r2SCAN run on Ga2Ni4Ba3 (C2/m, No. 12) finished: plasma frequency = 2.80 eV, rms Fermi velocity = 3.30 ×10⁵ m/s, resistivity times mean free path = 22.4 ×10⁻¹⁶ Ω m², lowest plasma frequency = 1.52 eV, highest plasma frequency = 3.68 eV, resistivity times mean free path along best axis = 14.3 ×10⁻¹⁶ Ω m²
r²SCAN+rVV10 run on VRaRbS4 (P21/m, No. 11) finished: electron density of states mass = 3.4 m_e, effective density of conduction states at 300 K = 1.6e+20 per cm³, distance to the next conduction band = 0.09 eV, hole mass = 1.7 m_e, hole density of states mass = 3.7 m_e, effective density of valence states at 300 K = 1.8e+20 per cm³